First-principles data

r2SCAN+SOC run on Cu₃AsSe₄ (I-42m, no. 121), Mo-on-As substitution (MoAs), 1 of 4 replaced finished: density of states within about 0.4 eV of the Fermi level = 0.328 states/eV per atom